Simulation summary

## LuNi4Ga [F-43m]
hybrid DFT (HSE06) results
formation energy from the elements: -0.36 eV/atom

## Zn₂Mg₃Se₅ [C2/m]
hybrid DFT (HSE06) results
calculated bandgap: 1.26 eV

## HgCd₃S₂Se₂ [R3m]
DFT (r2SCAN) results
V/N: 27.2 Å^3/atom

## MgLa3Y2 [P4/mmm], +1.5% uniaxial strain along [110], other dimensions held
DFT (PBEsol) results
remark: without LO-TO splitting
ω_max(Γ): 194 cm-1

## Al₂GaAs₂Sb [Cm]
rev-vdW-DF2 results
electron effective mass m*: 0.06 m_e

## AlY₂ScN₄ [P2/m]
MACE-MPA-0 (machine-learned potential) results
Voigt–Reuss–Hill shear modulus: 106.6 GPa
VRH-averaged elastic modulus E: 266.7 GPa
isotropic Poisson ratio (VRH): 0.251
longitudinal sound velocity vl (polycrystalline): 7.907 km s⁻¹
polycrystalline transverse sound velocity: 4.560 km s⁻¹
Debye temperature derived from elastic moduli: 651.6 K

## PbFe₂Ti [Fm-3m]
PET-OMat-S (machine-learned potential) results
longitudinal sound velocity vl (polycrystalline): 4.922 km s⁻¹
polycrystalline transverse sound velocity: 2.703 km s⁻¹
Debye temperature derived from elastic moduli: 368.2 K

## BaSrO₄ [C2/m]
WC results
V/N: 15.0 Å^3/atom

## Ca₅Se₄Te [I4/m], -3% biaxial strain in the (001) plane, other dimensions held
hybrid DFT (HSE06) results
calculated bandgap: 2.65 eV

## Rh₂Ba₂Si₅Ge [Amm2]
BEEF-vdW results
formation energy from the elements: -0.51 eV/atom

## SnMnTl₂S₄ [I-42m]
r²SCAN+rVV10 results
calculated bandgap: 1.05 eV

## Zn₂CdSTe₂ [C222]
DFT (PBEsol) results
density of electronic states g(E) within roughly 0.2 eV on either side of the Fermi level: 0.018 states/eV per atom
Voigt–Reuss–Hill shear modulus: 24.37 GPa
VRH-averaged elastic modulus E: 64.31 GPa
isotropic Poisson ratio (VRH): 0.320
longitudinal sound velocity vl (polycrystalline): 3.871 km s⁻¹
polycrystalline transverse sound velocity: 1.994 km s⁻¹

## BiNaSeTe [R3m]
DFT (PBEsol) results
formation energy from the elements: -0.62 eV/atom

## SrPdZnAl2 [I4mm]
HSEsol results
V/N: 20.1 Å^3/atom

## AsOF [P2₁]
PET-OMat-S+D3(BJ) (machine-learned potential) results
softest optical mode frequency at q = 0 (negative if unstable): 65.41 cm-1

## CdZn3Hg2S5Se [Cm], +3.6% biaxial strain in the (001) plane
hybrid DFT (HSE06) results
a-axis length: 18.36 Å
length of lattice vector b: 4.155 Å
lattice parameter c: 7.850 Å
density: 5.418 g/cm^3
average nearest-neighbor distance: 2.462 Å
shortest Hg nearest-neighbour distance: 2.551 Å

## CdNaKTe₂ [I-4m2]
r²SCAN+D3(BJ) results
orientationally averaged effective hole mass (harmonic average): 0.524 m_e

## CoReGe [P6₃/mmc]
DFT (r2SCAN) results
density of electronic states g(E) within roughly 0.2 eV on either side of the Fermi level: 1.236 states/eV per atom

## InZnRh₂ [P4/mmm]
hybrid DFT (HSE06) results
formation energy from the elements: -0.64 eV/atom

## InAs [P42/mnm]
DFT (PBEsol) results
bulk modulus B: 51 GPa
expt.: InAs (cubic, F-43m): bulk modulus = 58 GPa

## MoNbSeTe₃ [P3m1]
PBEsol+SOC results
total magnetic moment per atom: 0.01 μ_B/atom

## Au3Cu5 [Cmmm], at 9 GPa
DFT (r2SCAN) results
softest optical mode frequency at q = 0 (negative if unstable): 66.05 cm-1

## TlK₂AsI₆ [R3]
MS-PBEl results
formation energy from the elements: -0.85 eV/atom

## VTiTa₄N₆ [P-6]
DFT (PBEsol) results
single-crystal elastic constant C33: 677.7 GPa
single-crystal elastic constant C44: 189.5 GPa
isotropic Poisson ratio (VRH): 0.248
longitudinal sound velocity vl (polycrystalline): 6.880 km s⁻¹
polycrystalline transverse sound velocity: 3.983 km s⁻¹
Debye temperature derived from elastic moduli: 597.8 K

## SnVO₂ [R-3m]
SevenNet-l3i5 (machine-learned potential) results
bulk modulus B: 83 GPa

## TiS₂ [Pca2₁]
DFT (r2SCAN) results
softest optical mode frequency at q = 0 (negative if unstable): 117.2 cm-1

## MgZr3N [Pmmm]
hybrid DFT (HSE06) results
remark: without LO-TO splitting
ω_max(Γ): 588 cm-1

## GaPtBa [P-6m2]
HSEsol+SOC results
calculated bandgap: 0.00 eV

## Ba6MoWO12 [R-3]
PBEsol+U results
energy of mixing ΔE_mix (reference states: Ba₃MoO₆ and Ba₃WO₆, both in space group R-3): 0.428 meV/atom

## WNbS₄ [Amm2]
DFT-LDA results
remark: doubtful: it includes the strain energy of another functional's geometry
formation energy from the elements: -1.12 eV/atom

## Li₂KSb [R3m]
DFT (PBEsol) results
calculated minimum direct energy gap: 0.448 eV

## Al₂GaN₂As [P2₁]
PET-OMAD-S (machine-learned potential) results
formation energy from the elements: -0.75 eV/atom